First-principles data

Q: What does r2SCAN give for CuNiSn4 (P4/mmm)?
A: The density is 7.829 g/cm³, the mean distance to the nearest neighbour is 2.726 Å, the lattice constant a is 4.463 Å, the lattice constant c is 6.358 Å and the mean distance from the Cu site to its 8 nearest neighbours is 2.761 Å.

Task: estimate the r2SCAN result for Cd3ZnTe4 (P3m1).
Answer: density 5.644 g/cm³, mean distance to the nearest neighbour 2.768 Å, lattice constant a 4.545 Å, lattice constant c 15.01 Å and mean distance from the Te site to its 4 nearest neighbours 2.796 Å

Q: What does HSE06 give for In5Al3Sb8 (Cm, No. 8)?
A: The density is 5.161 g/cm³, the mean distance to the nearest neighbour is 2.732 Å, the lattice constant a is 29.67 Å, the lattice constant b is 4.524 Å, the lattice constant c is 7.841 Å and the β of the conventional cell is 95.11 °.

Task: estimate the r2SCAN result for NbW3 (P4/mmm).
Answer: density 16.34 g/cm³, mean distance to the nearest neighbour 2.770 Å, lattice constant a 4.527 Å, lattice constant c 3.195 Å and shortest distance from W to another atom 2.770 Å